When the (010) surface plane of CdZnS2 in Pna2_1, no. 33 (thickness t = 11.9 Å) is calculated with HSE06, the specific surface energy is 0.39 J m⁻². We ran PBEsol on the neutral Ni_{Ti} defect in Ti2Ni in I4/mcm, no. 140 (supercell of 24 atoms) and found that its average DOS within approximately ±0.4 eV of the Fermi level is 1.363 states/eV per atom. When the neutral F_{i} defect in CsHgAlF6 in P312, no. 149 (supercell of 27 atoms) is calculated with LDA, the total magnetization of the cell is 0.965 μB and the maximum local spin moment is 0.286 μB. When La3RhIn3Sn2 in P-62m, no. 189 is calculated with PBEsol, the formation enthalpy is -0.74 eV per atom. When the (100) surface of TlIn4I5 in Immm (9.6 Å film) is calculated with MACE-MPA-0 (machine-learned potential), the specific surface energy is 0.08 J m⁻². When a (100) thin film of AgAlO2 (≈11-Å-thick layer) is calculated with HSE06, the VBM depth below vacuum is 6.19 eV. We ran HSE12 on CdGaSbTe in R3m and found that its calculated largest gap near EF is 0.997 eV and its calculated highest occupied to lowest unoccupied eigenvalue gap is 0.997 eV. When the O_{F} defect (next to 1 Ga) in MgAg2GaF7 weberite (1 of 28 replaced) is calculated with PBEsol, the total magnetization of the cell is 1 μB and the maximum local spin moment is 0.279 μB. We ran LDA on the (001) surface plane of ZrInSn in Cmcm, no. 63 (thickness t = 10.4 Å) (remark: doubtful: it includes the strain energy of another functional's geometry) and found that its specific surface energy is 1.37 J m⁻². We ran r2SCAN+rVV10 on the As_{S} defect (site 4 of 6) in ZrSn3S6Se2 in P3m1, no. 156 (1 of 18 replaced) and found that its calculated largest gap near EF is 0.317 eV and its calculated highest occupied to lowest unoccupied eigenvalue gap is 0.317 eV. We ran HSE06 on the (100) surface of RbAg2Cl3 in Immm (8.5 Å film) and found that its VBM depth below vacuum is 6.25 eV. When TiFeH in Pmma, no. 51 is calculated with HSE06, the calculated band gap is 0.00 eV.